MS2 run on L10 PdPt (P4/mmm) finished: density of states within about 0.2 eV of the Fermi level = 1.659 states/eV per atom, mean Fermi velocity = 3.551 10⁵ m/s